{"compound": "Ti₅TaN₆ (010) surface", "space_group": "C2/m", "system": "t_film = 9.0 Å", "method": "DFT (r2SCAN)", "work function Φ [eV]": 2.9}